Simulation summary

| Crystal | Symmetry | Case | Functional | Remark | Result |
|---|---|---|---|---|---|
| ordered CsPbCl1.5Br1.5 | P-4m2 | at 2 GPa | PBE+D3(BJ) | - | harmonic mean of the directional hole effective masses 0.126 m_0 |
| BZO | I4/mcm | -1.5% uniaxial strain along [001] | PBEsol | doubtful | harmonic mean of the directional hole effective masses 1.257 m_0 |
| MgMnTe2 | P3m1 | - | PBEsol | not the ground state | harmonic mean of the directional hole effective masses 0.291 m_0; shear modulus (VRH average) 10.70 GPa; polycrystalline Young's modulus (Hill) 29.51 GPa; elastic tensor component C11 57.12 GPa; elastic tensor component C12 35.81 GPa; elastic tensor component C13 30.08 GPa |
| ordered ZnSe0.5Te0.5 | P3m1 | +2% biaxial strain in the (10-10) plane, other dimensions held | PBE | doubtful: the gap is so narrow that the bands may be inverted | harmonic mean of the directional hole effective masses 0.158 m_0 |
| Cu3TeS3Cl | R3m | -2.4% biaxial strain in the (10-10) plane, other dimensions held | PBE+D3(BJ) | - | harmonic mean of the directional hole effective masses 0.852 m_0 |
| Sn3ZnO4 | C2/m | - | LDA | - | harmonic mean of the directional hole effective masses 1.214 m_0 |
| ordered KTa0.5Nb0.5O3 | P4/mmm | at 4 GPa | PBEsol | doubtful | harmonic mean of the directional hole effective masses 1.426 m_0 |
| Hf3ZrO8 | P-42m | -1% uniaxial strain along [001] | PBEsol | doubtful: two programs disagree under PBEsol | harmonic mean of the directional hole effective masses 1.845 m_0 |
| ordered MgTe0.75Se0.25 | P-43m | - | revTPSS | - | harmonic mean of the directional hole effective masses 0.459 m_0 |
| ordered AlP0.75As0.25 | Amm2 | on the lattice of Ga4P3As | LDA | - | harmonic mean of the directional hole effective masses 0.303 m_0 |
| NbO6Pb2Sc | Amm2 | -4.5% biaxial strain in the (100) plane | r2SCAN | doubtful | harmonic mean of the directional hole effective masses 0.720 m_0 |
| MgCdSn2O6 | R3 | - | PBEsol | - | harmonic mean of the directional hole effective masses 2.279 m_0 |